Formula & Symmetry & System & Method & Remark & Result \\
\hline
initially bare Cu(111), then modified (added O: 6.1 per nm²) & - & recoil ejection of CuO from the surface, kick along the outward normal to the group CuO as a whole with ligands that it shared with its neighbours, which has 9 Cu-Cu and 2 O-Cu bonds to the surface and whose Cu lies 1.13 Å below the highest atom, 0.66 nm² cell at 0 K, one trajectory after a recoil of 7.654 eV & r2SCAN molecular dynamics & - & max. CuO restoring force 3.43 eV/Å; CuO displacement along the outward normal at peak force 1.47 Å; off-normal angle of the CuO trajectory as it gets clear of the surface 56 deg; lateral center-of-mass kinetic energy of CuO upon detachment from the surface 0.45 eV; kinetic energy of the CuO group about its centre of mass as it comes free 0.06 eV; kinetic energy of the substrate when the CuO group clears the surface 0.43 eV \\
hydroxylated monoclinic HfO$_2$($\bar{1}$11), with 2.3 terminal OH and 2.3 bridging OH per nm² & - & reaction O-H* + TiF4 → O-TiF3* + HF (first ligand exchange), simulation box cross-sectional area: 1.31 nm2 & r2SCAN+rVV10 & charges from the smooth valence density & QTAIM charge on the reacting H atom at the transition state 0.69 e; QTAIM charge on the reacting Ti atom at the transition state 2.38 e; QTAIM charge on the reacting F atom at the transition state -0.76 e \\
substitutionally N-doped HfS$_2$ (P-3m1, 2.08% of S sites, 6.2×10²⁰ cm⁻³) & - & layered bulk crystal, periodic neutral dopants, pristine r2SCAN+rVV10 cell, no SOC & HSE06 on r2SCAN+rVV10 geometries & not checked against measurements & number of free holes per dopant atom 1; calculated bandgap of the undoped material 1.854 eV \\
HCHO* → CH$_2$* + O* on acac-precovered Ir(111) (3.1 acac/nm²) & - & 1.61 nm² cell, acac: acetylacetonate & r2SCAN+rVV10//rev-vdW-DF2 & the same calculation in rev-vdW-DF2 missed its lab check on clean surfaces' barriers; the layer has a lower arrangement that the search missed; the barrier may be too high, as the path starts above the reactants' lowest state; the search may have missed a lower arrangement of the layer & transition-state energy referenced to the vapour-phase reactant 0.41 eV \\
In at the Cu(111)/β-Si$_3$N$_4$(0001) coincidence interface & - & area per solute 0.50 nm², supercell with 9:1 surface cells, rotation angle 0°, in-plane strains in Si$_3$N$_4$ of -0.3% and -0.3% & DFT-PBEsol & the same calculation in r2SCAN missed its lab check; an idealized interface, with no sites tried inside the Si3N4; the conductor would break within itself first; the fracture surfaces are metastable; holds only for this coverage, as the guest rebuilds the face; includes a transfer of charge that parted faces wouldn't have & Rice-Wang ΔW$_{sep}$ per solute, solute retained on the cleaved Si$_3$N$_4$ surface (< 0 embrittling) -0.74 eV \\
otherwise H-passivated Ge(001)-2×1 surface & - & reaction CH3* + H* → CH4(g) (recombinative desorption) at neighbouring atoms of two dimers in one row (Ge-CH3 and Ge-H), slab model with a 2.56 nm² lateral cell & r2SCAN+rVV10 & this method missed its lab check on barriers & E$_a$ 2.55 eV; reverse barrier from the adsorbed products 1.40 eV \\
bixbyite diindium trioxide & Ia$\bar{3}$ & substitutional As on the O site, charge state +3, off-site As (interstitial–vacancy-like), free-carrier scattering neglected, defect concentration 1×10²⁰ cm⁻³ & PBEsol (partly with r2SCAN force constants) + T-matrix and Boltzmann transport & the same calculation in r2SCAN missed its lab check on dopants that give free carriers; the defect's scattering is probably a little low & κ$_L$ at 200 K 9.42 W/m·K; κ$_L$ at 400 K 5.71 W/m·K; κ$_L$ at 600 K 4.34 W/m·K \\
clean wurtzite ZnO(10$\bar{1}$0) & - & ordered monolayer of the thiol C6HF5S (R-SH → RS* + H*, R = pentafluorophenyl, H* on a surface anion), 1-molecule cell, 2.98 molecules/nm² & optB88-vdW on rev-vdW-DF2 geometries & this kind of calculation missed its lab check; such changes were mostly too negative & work function shift ΔΦ on coating (vacuum-level step, excluding band bending) 0.28 eV \\
clean Rh(111) surface & - & surface Rh atom (bonded to 9 Rh, and to Cl and W of the adsorbate; 0.2 Å above the adsorbate-free surface's top heavy atom) beside intact adsorbed WOCl4, adsorption density 1.01 nm⁻² & PBEsol ΔSCF on r2SCAN+rVV10 geometries & its lab check passed, but had no case like this; partly dissociated, with a bond stretched by over 18%; at best metastable, as a reacted form is lower & Rh 3d5/2 binding energy (referenced to the Fermi level, calibrated to one measured line) 307.04 eV; Rh 3d5/2 relative binding energy (substrate line set to zero) -0.18 eV \\
ZrB2 & P6/mmm & Cl trapped at a vacancy of B & r2SCAN+rVV10 on rescaled r2SCAN geometries & not checked against measurements & log₁₀(N$_{vac}$/N$_{host}$) for a trapped Cl fraction of 0.5 at T = 100 °C -88.6; log₁₀(N$_{vac}$/N$_{host}$) for a trapped Cl fraction of 0.5 at T = 400 °C -49.5; log₁₀(N$_{vac}$/N$_{host}$) for a trapped Cl fraction of 0.5 at T = 800 °C -31.4 \\
single I_Si defect in the first atomic layer of TiSi(210) (Si/Ti termination) & - & b < c < a setting, I moves off the lattice site on relaxation & RPBE on rescaled rev-vdW-DF2 geometries & the same calculation in rev-vdW-DF2 missed its lab check on pure metals & substitution energy of I for Si (I referenced to gas-phase HI minus ½ H$_2$, Si to solid Si) -0.20 eV; segregation energy E$_{seg}$ with respect to the same type of site at a depth of 5.0 Å (negative if this site is favoured) -4.61 eV \\
amorphous Al$_2$O$_3$ surface at a coverage of 7.2 OH per nm² & - & O atom (bonded to P, and to Al of the surface) of intact adsorbed BuPO3H2, adsorption density 0.45 nm⁻² & r2SCAN ΔSCF on r2SCAN+rVV10 geometries & its lab check passed, but had no case like this; one small patch, and a learned potential made the glass; the surface is metastable, as it has a lower form & BE(O 1s) relative to E$_{vac}$ of the surface prior to adsorption (single-line experimental calibration) 537.33 eV; O 1s relative binding energy (substrate line set to zero) 1.30 eV; ΔBE_initial(O 1s) vs. substrate peak 0.79 eV; final-state contribution to the O 1s core-level shift relative to the substrate peak 0.51 eV \\
amorphous indium-zinc oxide (5:1 In:Zn) & - & O atom (bonded to 2 In and 2 Zn; 3.60 Å from the defect) at interstitial H (charge -1; as a hydroxyl; nearest metals Zn at 2.5 Å, Zn at 2.6 Å, In at 2.7 Å, In at 2.7 Å and In at 2.8 Å) & HSE06 on r2SCAN geometries & such values missed their lab check; a learned potential made the glass; it may ionize in a larger cell; metals trap two of the electrons, and in HSE06 such forms are almost never as stable as charge +1 & ¹⁷O quadrupolar coupling constant C_Q -2.45 MHz \\
amorphous HfO2 between TiN(001) electrodes & - & added Ti atom (bonded to 5 O at 1.88 to 2.17 Å and 1 N at 2.05 Å; 2.1 Å into the amorphous HfO2 from the electrode's outer plane) at Ti on Hf's site (2.1 Å into the amorphous HfO2 from the electrode's outer plane) in a stack & PBEsol ΔSCF on r2SCAN geometries & atoms' shifts narrowly missed their lab check; one small model of the interface; the stack has a lower, rebuilt form; a final state screened by an electron from the metal, up to 1 eV under the poorly screened one & Ti 2p3/2 BE (vs. E$_F$, calibrated to one measured line) 456.29 eV; Ti 2p core-level shift relative to the mean binding energy inside the defect-free electrode 0.68 eV; ΔE$_{init}$(Ti 2p) relative to the mean binding energy inside the electrode of the defect-free cell 1.02 eV; Ti 2p BE shift due to core-hole screening, relative to the mean line inside the electrode with the defect absent -0.34 eV \\
amorphous In-Ga-Zn-O (In:Ga:Zn = 4:1:1) & - & O atom (neighbours Zn at 1.95 Å (which has 4 O), Zn at 1.99 Å (4 O), In at 2.07 Å (5 O), In at 2.20 Å (6 O)), no defects, quench #6 & LAK ΔSCF on r2SCAN geometries & not checked against measurements; a learned potential made the glass & oxygen 1s core-level binding energy minus its mean value in the film without defects 0.24 eV \\
monoclinic ZrO2 & P21/c & Cd on Zr's site, net spin 0 μB at charge 0 and 1 μB at charge -1 & HISS & one charge is never the lowest (negative U) & total mass-weighted distortion ΔQ (0/-1) 4.22 amu^½ Å; largest atomic displacement between the 0 and -1 charge states 0.71 Å \\